We ran r2SCAN on HSE06 geometries on the Cl–Sc complex (Cl(O)–Sc(Zr)) in monoclinic zirconium(IV) oxide (space group P2_1/c, No. 14) (charge -1, spin 1/2, on the O site with 3 Zr at a mean 2.09 Å, about C1 symmetry, nucleus: Zr with 6 O at 2.11 to 2.28 Å and 1 Cl at 2.44 Å, with the most spin) (remark: not checked against measurements) and found that its CQ(⁹¹Zr) is -19.3 MHz. We ran r2SCAN on HSE06 geometries on the Ga–La complex (Ga(Hf)–La(Hf)) in hafnium zirconate (space group Pc, No. 7) (polar orthorhombic phase, Hf and Zr in alternate (001) planes, charge -1, spin 1/2, about C1 symmetry, nucleus: Zr with 7 O at 2.05 to 2.32 Å, 2.15 Å from the atom with the most spin) (remark: this charge is never the stable one) and found that its CQ(⁹¹Zr) is 25.8 MHz and its atomic spin population (Voronoi partitioning) is 0.006 electrons.